Simulation summary

* V_O filled by one H in amorphous In-W-O, In:W = 5:1, mean over sites: HSE06 + transition-state theory with r²SCAN prefactors (remark: a learned potential made the glass; not checked against measurements; in r2SCAN it would probably ionise first at some sites) log10 of the lowest-barrier hop's rate per second (charge +1, H moves among the metals, at 100 °C) -3.5, log10 of the lowest-barrier hop's rate per second (charge +1, H moves among the metals, at 250 °C) 1.4, log10 of the lowest-barrier hop's rate per second (charge +1, H moves among the metals, at 400 °C) 4.1
* Cl_O in amorphous In-Ga oxide (In:Ga = 3:1), mean over sites: HSE06 (relaxed in HSE06) + transition-state theory with r²SCAN prefactors (remark: a learned potential made the glass; not checked against measurements; a lower hop is often missed; one hop doesn't show how mobile it is) log10 of the lowest-barrier hop's rate per second (charge +1, Cl moves to another place, at 100 °C) -4.8, log10 of the lowest-barrier hop's rate per second (charge +1, Cl moves to another place, at 250 °C) 0.3, log10 of the lowest-barrier hop's rate per second (charge +1, Cl moves to another place, at 400 °C) 3.1
* F_O in amorphous In-Zn oxide (In:Zn = 1:2), mean over sites: HISS + transition-state theory with r²SCAN prefactors (remark: a learned potential made the glass; not checked against measurements; a lower hop is often missed; one hop doesn't show how mobile it is) log10 of the lowest-barrier hop's rate per second (charge +1, F moves to another place, at 100 °C) -3.8, log10 of the lowest-barrier hop's rate per second (charge +1, F moves to another place, at 250 °C) 1.1, log10 of the lowest-barrier hop's rate per second (charge +1, F moves to another place, at 400 °C) 3.8
* interstitial hydrogen in amorphous indium yttrium oxide (In:Y = 5:1), mean over sites: HISS + transition-state theory with r²SCAN prefactors (remark: a learned potential made the glass; not checked against measurements; leaves out hops that are too fast for the theory, which lowers the mean) log10 of the lowest-barrier hop's rate per second (charge +1, the proton moves to another O, at 400 °C) 7.7
* interstitial H in amorphous In-Ge oxide (In:Ge = 5:1), mean over sites: r²SCAN + transition-state theory (remark: a learned potential made the glass; not checked against measurements; leaves out hops that are too fast for the theory, which lowers the mean) log10 of the lowest-barrier hop's rate per second (charge +1, the proton moves to another O, at 400 °C) 9.0
* F on O's site in amorphous In-Ga-Zn oxide (In:Ga:Zn = 1:1:2), mean over sites: HSE06 (relaxed in HSE06) + transition-state theory with r²SCAN prefactors (remark: a learned potential made the glass; not checked against measurements; a lower hop is often missed; one hop doesn't show how mobile it is) log10 of the lowest-barrier hop's rate per second (charge +1, F moves to another place, at 100 °C) -9.0, log10 of the lowest-barrier hop's rate per second (charge +1, F moves to another place, at 250 °C) -2.7, log10 of the lowest-barrier hop's rate per second (charge +1, F moves to another place, at 400 °C) 0.9
* oxygen vacancy (V_O) in amorphous indium gallium oxide with In:Ga = 1:5, mean over sites: HSE06 (relaxed in HSE06) + transition-state theory with r²SCAN prefactors (remark: a learned potential made the glass; not checked against measurements; only 16 of 32 sites gave a value; in r2SCAN it would probably ionise first at most sites; a larger cell would probably lower r2SCAN's barrier at most sites) log10 of the lowest-barrier hop's rate per second (charge 0, the vacancy moves, at 400 °C) -0.7
* interstitial hydrogen in amorphous SnO2, mean over sites: HISS + transition-state theory with r²SCAN prefactors (remark: a learned potential made the glass; not checked against measurements) log10 of the lowest-barrier hop's rate per second (charge +1, the proton moves to another O, at 100 °C) 4.5, log10 of the lowest-barrier hop's rate per second (charge +1, the proton moves to another O, at 250 °C) 6.9, log10 of the lowest-barrier hop's rate per second (charge +1, the proton moves to another O, at 400 °C) 8.2
* interstitial F in a non-crystalline In-Ga-Zn mixed oxide (In:Ga:Zn = 2:1:2 by moles of metal), mean over sites: HSE06 (relaxed in HSE06) + transition-state theory with r²SCAN prefactors (remark: a learned potential made the glass; not checked against measurements; a lower hop is often missed; one hop doesn't show how mobile it is) log10 of the lowest-barrier hop's rate per second (charge -1, F moves to another place, at 100 °C) 2.6, log10 of the lowest-barrier hop's rate per second (charge -1, F moves to another place, at 250 °C) 5.6, log10 of the lowest-barrier hop's rate per second (charge -1, F moves to another place, at 400 °C) 7.3
* F_O in amorphous In-Zn oxide (In:Zn = 1:5), mean over sites: HISS + transition-state theory with r²SCAN prefactors (remark: a learned potential made the glass; not checked against measurements; a lower hop is often missed; one hop doesn't show how mobile it is) log10 of the lowest-barrier hop's rate per second (charge +1, F moves to another place, at 100 °C) -9.6, log10 of the lowest-barrier hop's rate per second (charge +1, F moves to another place, at 250 °C) -3.1, log10 of the lowest-barrier hop's rate per second (charge +1, F moves to another place, at 400 °C) 0.4
* interstitial O in a non-crystalline In-Ga-Zn mixed oxide (In:Ga:Zn = 1:3:6 by moles of metal), mean over sites: r²SCAN + transition-state theory (remark: a learned potential made the glass; not checked against measurements; it may sooner change its charge at most sites; a lower hop is often missed) log10 of the lowest-barrier hop's rate per second (charge 0, the O-O bond passes to another pair of O, at 100 °C) -0.5, log10 of the lowest-barrier hop's rate per second (charge 0, the O-O bond passes to another pair of O, at 250 °C) 3.3, log10 of the lowest-barrier hop's rate per second (charge 0, the O-O bond passes to another pair of O, at 400 °C) 5.5
* interstitially incorporated H2 molecule in amorphous-phase Ga2O3, mean over sites beside voids: r²SCAN + transition-state theory (remark: a learned potential made the glass; not checked against measurements) log10 of the lowest-barrier hop's rate per second (charge 0, from H2 to one H on metal and a hydroxyl, at 100 °C) 0.4